First-principles data

Calculations on CdO4Zn3 (Pm-3m) with DFT-PBEsol (remark: doubtful: the cell and its end members may not have kept one structure) yield an enthalpy of mixing ΔH_mix from the Fm-3m end members CdO and ZnO of 91.05 meV atom⁻¹.